RbCo2Se2 [I4/mmm], on the lattice of CsCo2Se2; r²SCAN; magnetic moment: 1.0 μ_B/atom